formula; symmetry; case; functional; result
TlSbP2S6; P21; -; r2SCAN's bands fitted to HSE06's (with spin-orbit coupling); band gap of the bands used, in HSE06 with spin-orbit coupling 2.51 eV
NbMo3; Immm; (114) surface plane; r²SCAN; surface energy 3.15 J/m²
Na5InS4; P21/m; -; AMSET without the carriers' screening of phonons (r2SCAN's bands fitted to HSE06's, with spin-orbit coupling); "share of polar phonons in the pure crystal's scattering of electrons at 600 K 100 %; ratio of the best axis's peak power factor with electrons at 600 K by AMSET to the worst axis's at that doping 1.3; peak power factor with electrons at 600 K by AMSET along the best axis 1.9 μW/(cm K²); conductivity with 10¹⁹ electrons per cm³ at 600 K by AMSET 23 S/cm; mobility with 10¹⁹ electrons per cm³ at 600 K by AMSET 15 cm²/(V s)"
Ni3Sn-type LaAl3; P63/mmc; -; Meep, on r2SCAN; "contrast of the mask's dense lines 92.0 %; mask's difference in best focus between two pitches 16.2 nm"
RbSnS3; P-1; -; r²SCAN; electronic permittivity by r2SCAN 4.82
RbZnAuS2; Cccm; -; r²SCAN; energy of formation -0.91 eV per atom
2H-SnS2; -; -; phonons at Γ and the response to a field (r2SCAN+rVV10); "static permittivity, as AMSET was given it 13.1; polar phonon's effective energy 39 meV"
TiOF; P4/mmm; -; r2SCAN+rVV10; "plasma frequency along a 5.68 eV; plasma frequency along b 5.68 eV; plasma frequency along c 1.64 eV; highest plasma frequency of any direction 5.68 eV"